Calculated properties

Q: What does r²SCAN with HSE06 band edges give for a Ta$_\text{Mg}$ center in Mg$_{2}$N$_{3}$Ta [C2/m] (defect at 2d (0, 0.5, 0.5), synthesis conditions under which it forms most readily) (remark: further charges may be stable)?
A: The formation energy E$_{f}$ of the defect with charge +1 for a Fermi level at the top of the valence band is -0.98 eV and the formation energy E$_{f}$ of the defect with charge 0 for a Fermi level at the top of the valence band is 1.15 eV.

Task: estimate the r²SCAN+rVV10 with HSE06 band edges result for a S$_\text{F}$ center in F$_{2}$O$_{3}$Te$_{2}$ [P$\bar{1}$] (2i site at (0.18, 0.46, 0.71), under the growth conditions most favorable for the defect) (remark: further charges may be stable).
Answer: formation energy E$_{f}$ of the defect with charge +2 for a Fermi level at the top of the valence band 0.04 eV

Q: What does r²SCAN with HSE06 band edges give for a Ba$_\text{Ag}$ center in AgBaFS [P4/nmm] (growth conditions most conducive to defect formation) (remark: further charges may be stable)?
A: The formation energy E$_{f}$ of the defect with charge +1 for a Fermi level at the top of the valence band is 1.04 eV.

Task: estimate the r²SCAN with HSE06 band edges result for an Al$_\text{Ge}$ center in CaGe$_{4}$O$_{9}$ [C2] (Wyckoff position 4c at (0.22, 0.29, 0.32), growth conditions giving the defect its lowest formation energy) (remark: further charges may be stable).
Answer: formation energy E$_{f}$ of the defect with charge 0 for a Fermi level at the top of the valence band 2.44 eV and formation energy E$_{f}$ of the defect with charge -1 for a Fermi level at the top of the valence band 3.67 eV

Task: estimate the r²SCAN with HSE06 band edges result for a Cl$_\text{O}$ center in alpha-PbO2-type O$_{2}$Sn [Pbcn] (growth conditions most conducive to defect formation) (remark: further charges may be stable).
Answer: formation energy E$_{f}$ of the defect with charge +1 for a Fermi level at the top of the valence band -0.68 eV

Task: estimate the r²SCAN with HSE06 band edges result for Mn on Cu's site in CuCdGaS3 [Cm] (in the growth that favours it most) (remark: further charges may be stable).
Answer: formation energy E$_{f}$ of the defect with charge +1 for a Fermi level at the top of the valence band -0.60 eV

Task: estimate the r²SCAN with HSE06 band edges result for a Gd$_\text{Na}$ center in Be$_{2}$K$_{2}$Na$_{4}$O$_{5}$ [P4$_{2}$/mnm] (4e site at (0, 0, 0.23), most favorable growth conditions for the defect) (remark: further charges may be stable).
Answer: formation energy E$_{f}$ of the defect with charge +2 for a Fermi level at the top of the valence band -3.82 eV

Q: What does r²SCAN with HSE06 band edges give for an Au$_\text{i}$ center in Au$_{2}$F$_{8}$Zn [P2$_{1}$/c] (growth conditions most conducive to defect formation) (remark: further charges may be stable)?
A: The formation energy E$_{f}$ of the defect with charge +2 for a Fermi level at the top of the valence band is -0.98 eV and the formation energy E$_{f}$ of the defect with charge +1 for a Fermi level at the top of the valence band is -0.18 eV.